amorphous In-Ga-Zn-O (In:Ga:Zn = 4:2:3), O atom (bonded to 1 In and 3 Zn at 1.89 to 2.14 Å), sample 4, generated by quenching, no defect introduced by r2SCAN with semicore states (remark: such values missed their lab check; a learned potential made the glass) → ¹⁷O NMR quadrupolar coupling parameter C_Q -1.95 MHz
indium gallium zinc oxide (InGaZnO4) in No. 10, vacancy–Li defect pair (VIn–LiZn), cations ordered, In site, first shell of 6 O with mean distance 2.19 Å, m_tot = 2 μB at q = 0 and 1 μB at q = -1 by DD-r2SCAN (remark: the same atoms are lower as another defect) → charge-state transition level (0/−1) referenced to the VBM 1.71 eV, charge-state transition level (0/−1) under the CBM 2.37 eV
clean ruthenium (0001) surface, ordered monolayer of the thiol C12H23F3S (R-SH → RS* + ½ H2, R = 12,12,12-trifluorododecyl), areal density 3.97 nm⁻², 1-molecule supercell by rev-vdW-DF2 → gauche defect count of the molecular tails 0 per cell, mean number of adsorbate–substrate bonds 3 per molecule, average S(molecule)–Ru(surface) bond distance 2.40 Å
amorphous In-Ga-Zn oxide (In:Ga:Zn = 1:2:1), In atom (neighbours O at 2.09, 2.11, 2.18, 2.21 and 2.23 Å; nearest metal Ga at 2.88 Å; 2.44 Å from the defect) at an O vacancy (charge +1; the missing O was bonded to 3 In and 1 Ga; nearest metals In at 2.4 Å, In at 2.4 Å, In at 2.6 Å, Ga at 2.9 Å and Zn at 3.1 Å) by r²SCAN (remark: not checked against measurements; a learned potential made the glass; it may ionize in a larger cell; this method's Ga and In couplings were 30 to 70% too small in two measured radicals; the isotropic part lacks core polarization; this form is never the stable one in HSE06) → ¹¹⁵In isotropic hyperfine coupling constant 597 MHz, weakest principal hyperfine coupling to the indium-115 nucleus 589 MHz, ¹¹⁵In hyperfine interaction along the principal axis of second-strongest coupling 589 MHz, largest-magnitude eigenvalue of the In-115 hyperfine matrix 611 MHz
perovskite-type KNbO3, (001) film at +1% biaxial strain, space group Amm2, pseudocubic axes a ≤ b, single domain at 0 K and fixed strain by r2SCAN+rVV10 with PBEsol's Born charges and ε∞ (remark: this method missed its lab check; functionals disagree over twofold along one direction; the cell is polar, so this may be a frozen ferroelectric's response) → minimum eigenvalue of the total (electronic + ionic) dielectric tensor 19.8, intermediate principal static dielectric constant 30.0, static relative permittivity εr (maximum principal value) 449
monoclinic hafnium dioxide in No. 14, vacancy–Mg defect pair (VO–MgHf), charge 0, on the O site with 3 Hf at 2.04 to 2.14 Å, atom: Hf with 6 O at 2.02 to 2.15 Å, 2.3 Å from the defect by HSE06 ΔSCF on r2SCAN geometries (remark: such values missed their lab check, which had only other elements; the frozen core may make Hf's shifts 10 to 20% too large) → EB(Hf 4f) − EB(Hf 4f, perfect crystal) 0.27 eV
trigonal tellurium in No. 152, B on a lattice site (BTe) by HSE06 (remark: an unsure finite-size correction; spin-orbit coupling matters here, and is left out; this method missed its lab check) → charge-state transition level (−1/−3) referenced to the VBM 0.38 eV, charge-state transition level (−1/−3) under the CBM 0.34 eV
layer of N adatoms on the (100) surface of CoSi with mixed Co-Si termination, 1.17 nm² surface supercell by rev-vdW-DF2 (remark: not checked against measurements; the surface itself rearranges; lies above a mixture of thinner and denser layers in rev-vdW-DF2) → average formation energy per adsorbate with respect to N2 gas, 6.8 adsorbates/nm² 0.20 eV, average formation energy per adsorbate with respect to N2 gas, 8.5 adsorbates/nm² 0.13 eV
hydroxylated (101) surface of α-cristobalite SiO2 with 4.9 single silanol groups nm⁻², etch step (*O)2(*S)SiF + HF(g) + HF(g) → (*O)(*S)SiF2 + *OH + HF(g) (HF breaking the Si-O back bond, with a second HF as the proton's relay; S in place of one of the site's O neighbours), surface unit cell of 1.63 nm² by transition-state theory on ωB97M-V//r2SCAN+rVV10 (remark: r2SCAN+rVV10 missed its lab check on barriers; a higher saddle may lie on the way) → log10 of the rate constant (s⁻¹) from the adsorbed state at 25 °C -16.0, log10 of the rate constant (s⁻¹) from the adsorbed state at 250 °C -4.1, log10 of the rate constant (s⁻¹) from the adsorbed state at 600 °C 2.1
C on O's site in a stack of orthorhombic Hf0.5Zr0.5O2 between W(001) electrodes with 6.0 more O per nm², at interface 1 in the electrode's terminating plane, bound to 1 W + 2 Zr, defect density 7.5×10¹³ per cm² by PBEsol (remark: one site in one model; the defect moves or rebonds away from this site; only its sign was checked against measurements) → Δφbn (positive if EWF rises) -0.17 eV
amorphous In-Ga-Zn oxide (In:Ga:Zn = 3:1:1), O atom (bonded to 4 In; 3.49 Å from the defect) at an O vacancy holding one H (charge -1; as H on metal; the missing O was bonded to 3 In and 1 Ga; nearest metals Ga at 1.4 Å, In at 2.0 Å, In at 2.5 Å, In at 3.6 Å and Ga at 3.9 Å) by LAK on r2SCAN geometries (remark: such values missed their lab check; a learned potential made the glass; metals trap two of the electrons, and in HSE06 such forms are almost never as stable as charge +1) → ¹⁷O NMR quadrupolar coupling parameter C_Q -2.88 MHz
an O dangling bond (backed by two Al) with added H near the interface of amorphous Al2O3 on monolayer MoS2, 1.2 Å into the amorphous Al2O3 from interface 1 by HISS (remark: one site in one model; a lower structure may be missing; not checked against measurements) → passivation reaction energy (negative if exothermic) exchanging atoms with H2 molecules (Fermi level at mid-gap of monolayer MoS2) -2.65 eV